monoclinic ordered AlSe0.875S0.125 [Cm, no. 8], Si-on-Al substitution (Si_{Al}) (site 8 of 8), 1 out of 16 / r²SCAN (remark: doubtful: it includes the strain energy of another functional's geometry) / substitution energy 2.23 eV
BiSbSeTe2 [Cm], Br substituting for Te (site 1 of 4), 1 in 12 / LDA / substitution energy -0.50 eV
AlGa3P4 [P-42m], As substituting for P, under +2.4% of biaxial strain in the (001) plane, 1 in 16 / WC (remark: doubtful: it includes the strain energy of another functional's geometry) / substitution energy 0.19 eV
B2 ScAg, Au-on-Ag substitution (Au_{Ag}), 1 out of 16 / MACE-MPA-0 (machine-learned potential) / substitution energy -1.10 eV
trigonal WSi2C3 [P3m1, no. 156], N-on-C substitution (N_{C}) (site 4 of 6), 1 out of 24 / PBE / substitution energy -1.16 eV
orthorhombic GaAl5As6 [Pmm2, no. 25], P-on-As substitution (P_{As}) (site 2 of 4), 1 out of 12 / MS2 (remark: doubtful: it includes the strain energy of another functional's geometry) / substitution energy -0.20 eV
fluorite-type nickel disilicide, Bi-on-Si substitution (Bi_{Si}), 1 out of 16 / revTPSS (remark: doubtful: it includes the strain energy of another functional's geometry) / substitution energy 3.01 eV
monoclinic PdNi3Si4 [Pm, no. 6], Cu-on-Ni substitution (Cu_{Ni}) (site 3 of 3), 1 out of 12 / r²SCAN (remark: doubtful: it includes the strain energy of another functional's geometry) / substitution energy 1.24 eV
rhombohedral ordered Hf0.75Zr0.25C [R-3m, no. 166], Ta-on-Hf substitution (Ta_{Hf}) (site 2 of 2), 1 out of 12 / PBE / substitution energy 0.34 eV
rock-salt yttrium monophosphide [Fm-3m, no. 225], Ba-on-Y substitution (Ba_{Y}), 1 out of 16 / PBEsol / substitution energy 2.91 eV
Ge2SiC3 [Cm], In substituting for Ge (3-fold site), 1 in 12 / LDA (remark: doubtful: it includes the strain energy of another functional's geometry) / substitution energy 1.22 eV
willemite-II Si3N4 [I-43d], Ge substituting for Si, 1 in 12 / PBE+D3 (remark: doubtful: it includes the strain energy of another functional's geometry) / substitution energy 2.47 eV
tetragonal ThCr2Si2 [I4/mmm, no. 139], Zr-on-Th substitution (Zr_{Th}), 1 out of 5 / PET-OMat-S (machine-learned potential) / substitution energy 0.45 eV
orthorhombic MgVCrO4 [Imma, no. 74], Pb-on-vanadium substitution (Pb_{V}), 1 out of 4 / PBEsol / substitution energy 5.01 eV
trigonal Mo4SSe3Te4 [P3m1, no. 156], As-on-Te substitution (As_{Te}) (site 4 of 4), 1 out of 12 / r²SCAN+rVV10 / substitution energy 0.58 eV
tetragonal La6GaAs [P4/mmm, no. 123], Ge-on-As substitution (Ge_{As}), 1 out of 4 / PET-OMat-S (machine-learned potential) / substitution energy 0.64 eV
monoclinic AlAsN2O [Cc, no. 9], Hg-on-Al substitution (Hg_{Al}), 1 out of 6 / PBEsol / substitution energy 7.37 eV
tantalum(IV) sulfide (TaS2), Bi-on-Ta substitution (Bi_{Ta}) in a sheet, +4% in-plane biaxial strain, 1 in 12 substituted / PET-OMAD-S (machine-learned potential) / substitution energy 2.66 eV
rhombohedral Zr5Al2C3 [R-3m, no. 166], N-on-C substitution (N_{C}) (site 1 of 2), 1 out of 9 / PET-MAD-S 1.6 (machine-learned potential) / substitution energy -2.05 eV
Ta2NbN3 [P-6], W substituting for Ta (3-fold site), 1 in 12 / PET-MAD-S 1.6 (machine-learned potential) / substitution energy 1.57 eV
Sr2H2ClBr [P4mm], Se substituting for Cl, 1 in 4 / SevenNet-l3i5 (machine-learned potential) / substitution energy 1.91 eV
inverse perovskite lithium barium fluoride, Zn-on-Li substitution (Zn_{Li}), 1 out of 8 / revPBE (remark: doubtful: it includes the strain energy of another functional's geometry) / substitution energy 5.84 eV
InAl2P2As [P3m1], Se substituting for P (next to 1 Al and 3 In), 1 in 8 / PBEsol / substitution energy 0.40 eV
rhombohedral VSiC2 [R3m, no. 160], Fe-on-vanadium substitution (Fe_{V}), 1 out of 7 / PET-OMat-S (machine-learned potential) / substitution energy 0.98 eV